Calculated properties

Formula & System & Theory & Remark & Change in specific resistance relative to the clean grain boundary [fΩ m²] & Specific resistance (resistance × area) [fΩ m²] & Average reflection probability R [%] & Conductance per area from the Landauer formula [×10¹⁵ S/m²] \\
\hline
symmetric [1-10] tilt boundary Σ19 (116) with O solute in its core in body-centred cubic Mo & interstitial, 3.27 solute atoms per nm² & PBEsol + Landauer transport & the same calculation in r2SCAN missed its lab check on pure metals' clean boundaries; may not be converged & 0.187 & 1.01 & 56.2 & 0.5582 \\